We ran DFT (PBEsol) on PbRbIBr$_{2}$ (Cmc2$_{1}$, No. 36) and found that its formation energy from the elements is -1.31 eV atom⁻¹.